Simulation summary

1. a-InGaZnO₄ (low density, 5.24 g/cc), O atom (of a hydroxyl; neighbours In at 2.22 Å (which has 5 O), In at 2.25 Å (6 O), In at 2.30 Å (5 O); H at 0.969 Å; 0.97 Å from the defect) at interstitial H (charge +1; as a hydroxyl; nearest metals In at 2.6 Å, In at 2.7 Å, In at 2.7 Å, Zn at 2.7 Å and Zn at 3.6 Å), broadened by 1 eV, energy scale aligned to the experimental peak of ZnO: r2SCAN with a full core hole (remark: such values missed their lab check; a learned potential made the glass) photon energy at which the O K-edge absorption cross section first reaches 0.25 Mb 533.42 eV, center of mass of the O K-edge XAS spectrum between 528 and 548 eV 539.21 eV, O K-edge XAS peak position (1st of 2 peaks) 535.2 eV, position of the 2nd of 2 oxygen K-edge absorption peaks 539.8 eV